At the HSE06 level, ZrCoSi3 (Cmmm) shows a N(E) within ~0.2 eV of E$_{F}$ of 0.222 states/eV per atom.
At the LAK level, the Ti-Ta-Ir compound Ti$_{2}$TaIr (Ama2, orthorhombic) shows a N(E) within ~0.2 eV of E$_{F}$ of 0.860 states/eV per atom.
At the HSE06 level, La2NiCu (P21/m) shows a N(E) within ~0.2 eV of E$_{F}$ of 0.700 states/eV per atom.
At the PBEsol level, lanthanum cobalt arsenide (LaCoAs) (I4$_{1}$md, tetragonal) (lattice fixed to that of LaPtAs) shows a N(E) within ~0.2 eV of E$_{F}$ of 1.034 states/eV per atom, an electron spin polarization in an energy window around E$_{F}$ of -34.59 %, a shear modulus (VRH average) of 29.23 GPa, a Young's modulus E in the Hill approximation of 74.29 GPa, a single-crystal elastic constant C11 of 88.93 GPa and a single-crystal elastic constant C12 of 27.62 GPa.